DFT results

Q: What does DFT (r2SCAN) give for NaZn₁₃ (Fm3̄c, #226)?
A: The interband part of Im ε(ω) at a photon energy of 0.5 eV is 15, the interband part of Im ε(ω) at a photon energy of 0.75 eV is 57, the interband part of Im ε(ω) at a photon energy of 1 eV is 58, the interband part of Im ε(ω) at a photon energy of 1.25 eV is 74, the interband part of Im ε(ω) at a photon energy of 1.5 eV is 74 and the interband part of Im ε(ω) at a photon energy of 2 eV is 37.

Q: What does DFT (r2SCAN) give for NiGeP₃ (Cc, #9)?
A: The interband part of Im ε(ω) at a photon energy of 0.5 eV is 32, the interband part of Im ε(ω) at a photon energy of 0.75 eV is 31, the interband part of Im ε(ω) at a photon energy of 1 eV is 27, the interband part of Im ε(ω) at a photon energy of 1.25 eV is 17, the interband part of Im ε(ω) at a photon energy of 1.5 eV is 13 and the interband part of Im ε(ω) at a photon energy of 2 eV is 16.

Task: estimate the DFT (r2SCAN) result for Pd₄CuAl (Cmmm, #65).
Answer: interband part of Im ε(ω) at a photon energy of 3 eV 9.7 and interband part of Im ε(ω) at a photon energy of 5 eV 5.2

Task: estimate the DFT (r2SCAN) result for YGeS (I4/mmm, #139).
Answer: interband part of Im ε(ω) at a photon energy of 3 eV 8.5 and interband part of Im ε(ω) at a photon energy of 5 eV 6.7

Task: estimate the DFT (r2SCAN) result for Co2B (I4/mcm).
Answer: interband part of Im ε(ω) at a photon energy of 0.5 eV 70, interband part of Im ε(ω) at a photon energy of 0.75 eV 53, interband part of Im ε(ω) at a photon energy of 1 eV 35, interband part of Im ε(ω) at a photon energy of 1.25 eV 31, interband part of Im ε(ω) at a photon energy of 1.5 eV 27 and interband part of Im ε(ω) at a photon energy of 2 eV 21

Q: What does DFT (r2SCAN) give for AgCo₅S₈ (F4̄3m, #216)?
A: The interband part of Im ε(ω) at a photon energy of 3 eV is 9.7 and the interband part of Im ε(ω) at a photon energy of 5 eV is 4.9.

Task: estimate the DFT (r2SCAN) result for Ag₃AuZn₃ (Cmmm, #65).
Answer: interband part of Im ε(ω) at a photon energy of 3 eV 4.5 and interband part of Im ε(ω) at a photon energy of 5 eV 3.6

Task: estimate the r2SCAN+rVV10 result for Ba₃Pd₄Bi₄ (Pmmm, #47).
Answer: interband part of Im ε(ω) at a photon energy of 0.5 eV 20, interband part of Im ε(ω) at a photon energy of 0.75 eV 18, interband part of Im ε(ω) at a photon energy of 1 eV 14, interband part of Im ε(ω) at a photon energy of 1.25 eV 11, interband part of Im ε(ω) at a photon energy of 1.5 eV 12 and interband part of Im ε(ω) at a photon energy of 2 eV 10

Task: estimate the DFT (r2SCAN) result for Hf₄CO (P2₁/c, #14).
Answer: interband part of Im ε(ω) at a photon energy of 3 eV 10 and interband part of Im ε(ω) at a photon energy of 5 eV 7.7

Q: What does DFT (r2SCAN) give for LaGe (Cmcm)?
A: The interband part of Im ε(ω) at a photon energy of 3 eV is 16 and the interband part of Im ε(ω) at a photon energy of 5 eV is 9.0.

Q: What does DFT (r2SCAN) give for RhPdAuSn (Pmmm)?
A: The interband part of Im ε(ω) at a photon energy of 3 eV is 14 and the interband part of Im ε(ω) at a photon energy of 5 eV is 7.7.

Q: What does DFT (r2SCAN) give for NiIrCuGa (F4̄3m, #216)?
A: The interband part of Im ε(ω) at a photon energy of 0.5 eV is 30, the interband part of Im ε(ω) at a photon energy of 0.75 eV is 41, the interband part of Im ε(ω) at a photon energy of 1 eV is 32, the interband part of Im ε(ω) at a photon energy of 1.25 eV is 30, the interband part of Im ε(ω) at a photon energy of 1.5 eV is 25 and the interband part of Im ε(ω) at a photon energy of 2 eV is 18.